## TeSe3 [P3121]
HSE06 results
calculated band gap: 1.1 eV

## Zr-Ni-In compound ZrNi4In [F-43m]
r²SCAN results
remark: the magnetic order is undecided
largest atomic moment: 0.07 μB
magnetisation: 0.03 T
size of the spin polarisation at Fermi level: 19 %
lead of parallel spins over the best other order: 0.0 meV per magnetic atom

## Al2SnSi2O8 [P-3]
r²SCAN results
mean surface energy of the equilibrium shape: 0.50 J/m²
share of the equilibrium shape on its main form of face: 57 %
flatness of the equilibrium shape: 3.13
elongation of the equilibrium shape: 1
formation energy of a 5 nm particle: -2.754 eV per atom

## Y-Pd-Ga compound Y2PdGa [P21/m], (111) face
r²SCAN results
work function: 3.5 eV